formula; space group; experimental value; theory; result
tin(II) bromide iodide (SnIBr); Pnma, #62; -; rev-vdW-DF2; "D_calc 5.31 g/cm^3; energy above the convex hull of competing phases -4 meV/atom"
O6PaSbZn; P312, #149; -; DFT-r2SCAN; "D_calc 7.60 g/cm^3; energy above the convex hull of competing phases 24 meV/atom; atomisation energy per atom 5.51 eV atom⁻¹"
AgI2La2N2; I4/mmm, #139; -; r2SCAN+rVV10; "D_calc 6.40 g/cm^3; energy above the convex hull of competing phases 262 meV/atom; atomisation energy per atom 4.57 eV atom⁻¹; total DOS at the Fermi energy 0.08 per eV per atom"
F6Rb3Tl; R-3, #148; -; DFT-r2SCAN; "D_calc 4.56 g/cm^3; energy above the convex hull of competing phases 15 meV/atom; atomisation energy per atom 3.60 eV atom⁻¹"
In; C2/m; "In (A6, I4/mmm): density = 7.31 g/cm³ (298 K); In (I4/mmm): cohesive energy = 2.53 eV per atom (heat of atomization)"; r2SCAN+rVV10; "D_calc 7.34 g/cm^3; atomisation energy per atom 2.64 eV atom⁻¹; total DOS at the Fermi energy 0.406 per eV per atom"
Ag6HgS7; R3, #146; -; DFT-r2SCAN; "D_calc 5.73 g/cm^3; energy above the convex hull of competing phases 81 meV/atom; atomisation energy per atom 2.78 eV atom⁻¹"
C6Ca3S2Sr3; P2_1, #4; -; BEEF-vdW; D_calc 3.11 g/cm^3
BrFHg; Pmmn, #59; -; r2SCAN+D4; "D_calc 6.94 g/cm^3; energy above the convex hull of competing phases 18 meV/atom"
BrLaSe; Pca2_1, #29; -; r2SCAN+rVV10; "D_calc 5.22 g/cm^3; energy above the convex hull of competing phases 25 meV/atom; atomisation energy per atom 5.11 eV atom⁻¹"
Nd4Ti4O9Se5; P4/mmm; -; DFT-r2SCAN; "D_calc 5.69 g/cm^3; energy above the convex hull of competing phases 41 meV/atom"
B4ScY; Pmmm, #47; -; DFT-r2SCAN; "D_calc 4.40 g/cm^3; energy above the convex hull of competing phases 30 meV/atom; atomisation energy per atom 6.22 eV atom⁻¹; total DOS at the Fermi energy 0.30 per eV per atom"
HLuRu; P4/mmm, #123; -; r2SCAN+rVV10; "D_calc 11.72 g/cm^3; energy above the convex hull of competing phases 46 meV/atom; atomisation energy per atom 5.08 eV atom⁻¹; total DOS at the Fermi energy 0.36 per eV per atom"
K4HI3; R3m; -; DFT-r2SCAN; "D_calc 2.59 g/cm^3; atomisation energy per atom 2.49 eV atom⁻¹"
CdLuPd2Sb2; P-4m2, #115; -; DFT-r2SCAN; "D_calc 9.17 g/cm^3; energy above the convex hull of competing phases 32 meV/atom; atomisation energy per atom 3.86 eV atom⁻¹; total DOS at the Fermi energy 0.32 per eV per atom"
K3OCl; Pnma; -; r2SCAN+rVV10; "D_calc 2.14 g/cm^3; energy above the convex hull of competing phases 24 meV/atom; atomisation energy per atom 3.01 eV atom⁻¹"
Co2Ge2La; I4/mmm, #139; -; DFT-r2SCAN; "D_calc 7.69 g/cm^3; energy above the convex hull of competing phases -19 meV/atom; atomisation energy per atom 4.76 eV atom⁻¹; total DOS at the Fermi energy 0.61 per eV per atom"
stannous sulfide (SnS); R3, #146; "SnS (Pnma): cohesive energy = 682 kJ/mol (heats of formation); SnS (orthorhombic, Pnma): density = 5.2 g/cm³"; DFT-r2SCAN; "D_calc 4.45 g/cm^3; atomisation energy per atom 3.56 eV atom⁻¹"
VO2F; Cc; -; DFT-r2SCAN; "D_calc 3.44 g/cm^3; atomisation energy per atom 5.45 eV atom⁻¹"
AuNa2O2Tl; Pnnm, #58; -; DFT-r2SCAN; "D_calc 7.66 g/cm^3; energy above the convex hull of competing phases 69 meV/atom; atomisation energy per atom 3.18 eV atom⁻¹"
Ba2PdTl; Amm2, #38; -; DFT-r2SCAN; "D_calc 6.62 g/cm^3; energy above the convex hull of competing phases 78 meV/atom; atomisation energy per atom 3.05 eV atom⁻¹; total DOS at the Fermi energy 0.86 per eV per atom"
Ca2HoTaO6; P21/c; -; DFT-r2SCAN; "D_calc 6.68 g/cm^3; energy above the convex hull of competing phases -1 meV/atom"
Sn4Sb3; R-3m; -; r2SCAN+rVV10; "D_calc 6.87 g/cm^3; energy above the convex hull of competing phases 3 meV/atom; atomisation energy per atom 3.19 eV atom⁻¹; total DOS at the Fermi energy 0.31 per eV per atom"
collapsed tetragonal calcium iron arsenide; -; -; DFT-PBEsol; "D_calc 6.36 g/cm^3; total DOS at the Fermi energy 0.44 per eV per atom"
HRh3Sn; Pm-3m, #221; -; DFT-r2SCAN; "D_calc 11.39 g/cm^3; energy above the convex hull of competing phases -57 meV/atom; atomisation energy per atom 4.69 eV atom⁻¹; total DOS at the Fermi energy 0.51 per eV per atom"
LiMoN2; R3m; -; DFT-PBE; "D_calc 5.58 g/cm^3; energy above the convex hull of competing phases 30 meV/atom; atomisation energy per atom 5.13 eV atom⁻¹; total DOS at the Fermi energy 0.69 per eV per atom"
Na2LiBiO4; P2/c; -; DFT-r2SCAN; "D_calc 5.65 g/cm^3; energy above the convex hull of competing phases 5 meV/atom; atomisation energy per atom 3.74 eV atom⁻¹"
Cs2S2Te; Cmc2_1, #36; -; r2SCAN+rVV10; "D_calc 4.27 g/cm^3; energy above the convex hull of competing phases -38 meV/atom; atomisation energy per atom 3.09 eV atom⁻¹"
Co4InPa4Sn3; P-43m, #215; -; DFT-r2SCAN; "D_calc 10.62 g/cm^3; energy above the convex hull of competing phases 48 meV/atom; atomisation energy per atom 5.03 eV atom⁻¹; total DOS at the Fermi energy 0.61 per eV per atom"
BaGe3Pt; I4mm, #107; -; DFT-r2SCAN; "D_calc 8.44 g/cm^3; energy above the convex hull of competing phases -62 meV/atom; atomisation energy per atom 4.55 eV atom⁻¹; total DOS at the Fermi energy 0.31 per eV per atom"
O4PtSn; P2/m, #10; -; DFT-r2SCAN; "D_calc 9.10 g/cm^3; atomisation energy per atom 4.60 eV atom⁻¹"
lead hexafluorozirconate (PbZrF6); P2/c, #13; PbZrF6 (Cmme): density = 5.9 g/cm³; r2SCAN+rVV10; "D_calc 6.41 g/cm^3; energy above the convex hull of competing phases -7 meV/atom; atomisation energy per atom 5.36 eV atom⁻¹"
Ag2Os3O9; Im-3; -; DFT-r2SCAN; "D_calc 7.91 g/cm^3; energy above the convex hull of competing phases 77 meV/atom; atomisation energy per atom 4.81 eV atom⁻¹; total DOS at the Fermi energy 0.13 per eV per atom"